DFT results

r²SCAN+rVV10 predicts that C16H13N3O4 (space group P-1) has a nearest-neighbour H–N distance of 1.01 angstrom, a nearest-neighbour C–H distance of 1.08 angstrom, a nearest-neighbour C–N distance of 1.16 angstrom, a nearest-neighbour C–O distance of 1.23 angstrom, a nearest-neighbour O–N distance of 1.23 angstrom and a smallest carbon–carbon separation d_min of 1.35 angstrom.
r²SCAN+rVV10 predicts that SrLa4P5 (space group Immm) has a heat of formation of -1.63 eV per atom.
r²SCAN+rVV10 predicts that C16H11AgF2N3O2P (space group P-1) has a 2p-projected electron count per O site in the occupied bands of 5.0, a barycentre of the filled part of the O 2p band referenced to the valence band edge Ev of -3.23 eV, a 2p-projected electron count per N site in the occupied bands of 3.6, a barycentre of the filled part of the N 2p band referenced to the valence band edge Ev of -4.65 eV, a 1s-projected electron count per H site in the occupied bands of 0.7 and a barycentre of the filled part of the H 1s band referenced to the valence band edge Ev of -6.44 eV.
r2SCAN meta-GGA predicts that La6Ag2CN (space group P21/c) has a density of states at the Fermi energy of 0.84 per eV per atom.
r2SCAN meta-GGA gives Au6 Cu1 Pd5 (space group Cmmm) a heat of formation of -0.09 eV per atom.
r2SCAN meta-GGA predicts that V2MnNi9 (space group P4/mmm) has a V atomic magnetic moment μ(V) of 0.23 Bohr magnetons and a Mn atomic magnetic moment μ(Mn) of 3.76 Bohr magnetons.
r2SCAN meta-GGA gives Ge2 La2 Ni1 Pd1 (space group P-6m2) (remark: metallic, and in good metals electrons carry most of the heat) a K/G of 3.18, a longitudinal acoustic velocity of 4.21 km/s, a transverse elastic wave velocity vt of 1.98 km/s, an average elastic wave velocity vm of 2.23 km/s, a ΘD of 236 K and a minimum lattice thermal conductivity of 0.57 W/m·K.
r²SCAN + SOC predicts that Cd1 Cl1 O4 Tc1 (space group C2/m) has a spin-orbit-induced spin splitting in the valence band of 0.00 meV, a valence-band spin-splitting constant of 0.00 eV Å, a conduction band spin-splitting energy of 0.00 meV and a coefficient α of the linear-in-k spin splitting in the conduction band of 0.00 eV Å.
r2SCAN meta-GGA gives Pd3 Sn2 Sr2 (space group C2/m) a strontium 4d density of states at the Fermi energy per eV per strontium atom of 0.21, a palladium 4d density of states at the Fermi energy per eV per palladium atom of 0.17, a tin 5s density of states at the Fermi energy per eV per tin atom of 0.016 and a tin 5p density of states at the Fermi energy per eV per tin atom of 0.45.
r2SCAN meta-GGA predicts that Au4 Ba2 Cu1 Ga3 (space group P-4m2) has a plasma frequency ωp of 4.34 eV, a root-mean-square Fermi velocity of 5.41 ×10⁵ m/s, a product of electrical resistivity ρ and carrier mean free path λ of 15.5 ×10⁻¹⁶ Ω m², a ħω_p,min of 3.54 eV, a maximum Drude plasma frequency of 4.69 eV and a resistivity–mean free path product along the best axis of 13.0 ×10⁻¹⁶ Ω m².
r2SCAN meta-GGA gives HfZrPt6 (space group P63/mmc) a shear modulus μ of 111 GPa, a Young's modulus of elasticity of 289 GPa, a ν of 0.30, a mass density of 18.5 g cm⁻³, a K of 246 GPa and a universal anisotropic index of 0.07.
r2SCAN meta-GGA gives Al2 La1 O7 Sr2 (space group I4/mmm) a shear modulus μ of 75.5 GPa, a Young's modulus of elasticity of 195 GPa, a ν of 0.29, a mass density of 5.53 g cm⁻³, a K of 155 GPa and a universal anisotropic index of 0.10.